Q: What does optB88-vdW//rev-vdW-DF2 give for ZrF4 adsorbed on the ZrAl3(110) surface, D0₂₃ structure, Al-terminated (remark: the same calculation in rev-vdW-DF2 missed its lab check on binding energies)?
A: The harmonic free energy of adsorption at 10 Pa and 200 °C is -0.89 eV, the harmonic free energy of adsorption at 10 Pa and 300 °C is -0.62 eV and the harmonic free energy of adsorption at 10 Pa and 400 °C is -0.35 eV.

Task: estimate the rev-vdW-DF2 result for CH3CH(CH3)NH2 adsorbate on NiAl(100), Al-terminated (remark: this method missed its lab check on binding energies).
Answer: harmonic free energy of adsorption at 10 Pa and 200 °C -0.22 eV, harmonic free energy of adsorption at 10 Pa and 300 °C 0.04 eV and harmonic free energy of adsorption at 10 Pa and 400 °C 0.29 eV